HSE06, without spin-orbit coupling predicts that CuBS2 (Pna21) (wavelength: 355, thickness: 2000, diameter: 80, bias: 5, gap: HSE06, bands: semilocal) has a theoretical absorber energy bandgap (E_g) in the photodiode of 3.30 eV.
r2SCAN predicts that BaAl2C4N8 (P21212) has a magnetization M of 0.00 μ_B/atom.
r2SCAN predicts that BiLaO4 (C2/c) has a shear modulus G of 53 GPa and an E-modulus of 138 GPa.
r2SCAN gives Cs6K4Pd3Pt2C10 (P1) a magnetization M of 0.00 μ_B/atom.
HSE06 gives BiCa2SbO6 (P21/c) a theoretical direct band gap of 4.09 eV.
r2SCAN gives TiGe7O16 (Fmmm) a bulk elastic modulus of 249 GPa.
perturbation theory (r2SCAN) predicts that Au3Zn2CuSi2Te8 (P2) has an ion-clamped dielectric constant passed to AMSET of 6.0.
r2SCAN gives BeCu (R-3m) a magnetization M of 0.00 μ_B/atom.